{"compound": "HfFeSi", "space_group": "Pnma", "method": "GGA-PBEsol", "bulk modulus [GPa]": 197}